When Pt2Pd3RuSi3 in Pm (-0.75% uniaxial strain along [100]) is calculated with r2SCAN, the maximum first-shell bond length around silicon is 2.618 Å and the average strain perpendicular to the loading direction is 0.336 %. When Mg2Cu2SiGeO8 in Imm2 (+2.4% biaxial strain in the (100) plane) is calculated with PBEsol, the maximum first-shell bond length around silicon is 1.685 Å and the relative change in the (100) interplanar spacing is -1.873 %. When Sn2SiGeO8 in Pmmm (+2% biaxial strain in the (001) plane) is calculated with PBEsol, the maximum first-shell bond length around silicon is 1.939 Å and the relative change in the (001) interplanar spacing is -0.719 %. We ran r2SCAN on Si5C3 in Pm (at 12 GPa) and found that its maximum first-shell bond length around silicon is 2.692 Å and its volumetric strain is -7.158 %. When Sn2PbSi in Pmm2 (+0.75% biaxial strain in the (001) plane) is calculated with PBE, the maximum first-shell bond length around silicon is 2.761 Å and the relative change in the (001) interplanar spacing is -0.748 %. When PtNi3Ge2Si2 in Pm (-1% biaxial strain in the (001) plane) is calculated with PBE, the maximum first-shell bond length around silicon is 2.764 Å and the relative change in the (001) interplanar spacing is 1.228 %. When SnGeSi4 in Cm (+2.4% uniaxial strain along [100]) is calculated with r2SCAN, the maximum first-shell bond length around silicon is 2.630 Å and the average strain perpendicular to the loading direction is -0.417 %. When SnSi3C2Ge2 in Cmm2 is calculated with r2SCAN, the maximum first-shell bond length around silicon is 1.923 Å. We ran PBE on Ni2GeSi in Pmc21 (+3% uniaxial strain along [001]) and found that its maximum first-shell bond length around silicon is 2.794 Å and its average strain perpendicular to the loading direction is -1.052 %. When NbW2MoSi8 in Cmmm (-1.5% biaxial strain in the (100) plane) is calculated with r2SCAN, the maximum first-shell bond length around silicon is 2.637 Å and the relative change in the (100) interplanar spacing is 0.512 %. When Hf2ZrGeSi2N8 in C2 (-1% uniaxial strain along [010]) is calculated with PBEsol, the maximum first-shell bond length around silicon is 1.775 Å and the average strain perpendicular to the loading direction is 0.382 %. We ran PBEsol on NbMoPt4Si6 in Pm (-1.5% uniaxial strain along [010]) and found that its maximum first-shell bond length around silicon is 2.713 Å and its average strain perpendicular to the loading direction is 0.515 %. When WSiC2 in Pm (+1.5% uniaxial strain along [010]) is calculated with PBE, the maximum first-shell bond length around silicon is 1.986 Å and the average strain perpendicular to the loading direction is -0.409 %. We ran PBE on W2MoGe3Si3 in Cm (+0.75% biaxial strain in the (001) plane) and found that its maximum first-shell bond length around silicon is 2.778 Å and its relative change in the (001) interplanar spacing is -0.273 %. When WTiSi2 in Pm (+0.8% uniaxial strain along [100]) is calculated with PBEsol, the maximum first-shell bond length around silicon is 2.659 Å and the average strain perpendicular to the loading direction is -0.205 %. We ran PBE on TiSi2O6 in C222 (+3% biaxial strain in the (001) plane) and found that its maximum first-shell bond length around silicon is 1.649 Å and its relative change in the (001) interplanar spacing is -3.858 %. When Sn2Pb3Si3 in Pm (-2.4% biaxial strain in the (001) plane) is calculated with PBE, the maximum first-shell bond length around silicon is 2.767 Å and the relative change in the (001) interplanar spacing is 2.438 %. We ran PBE on Lu2Ni3Si5 in Ibam and found that its maximum first-shell bond length around silicon is 2.547 Å. When PtNiSi2 in Pmc21 (+2% biaxial strain in the (010) plane) is calculated with LDA, the maximum first-shell bond length around silicon is 2.792 Å and the relative change in the (010) interplanar spacing is -1.906 %. We ran PBEsol on Pd2GeSi in Pmn21 (-1% biaxial strain in the (010) plane) and found that its maximum first-shell bond length around silicon is 2.862 Å and its relative change in the (010) interplanar spacing is 1.166 %. When Ge3Si2C in Imm2 is calculated with PBEsol, the maximum first-shell bond length around silicon is 2.333 Å. We ran PBEsol on SiSn in Cm (-1% biaxial strain in the (010) plane) and found that its maximum first-shell bond length around silicon is 2.668 Å and its relative change in the (010) interplanar spacing is 0.670 %. We ran PBEsol on sinoite (disilicon dinitride oxide) (+2% biaxial strain in the (100) plane) and found that its maximum first-shell bond length around silicon is 1.748 Å and its relative change in the (100) interplanar spacing is -0.926 %. We ran PBE on Sn4Ge3Si3 in Imm2 (+1.5% uniaxial strain along [001]) and found that its maximum first-shell bond length around silicon is 2.631 Å and its average strain perpendicular to the loading direction is -0.424 %.